Calculated properties

TaMoC2 (P-3m1) | r²SCAN (remark: without LO-TO splitting) | highest zone-center phonon: 649 cm-1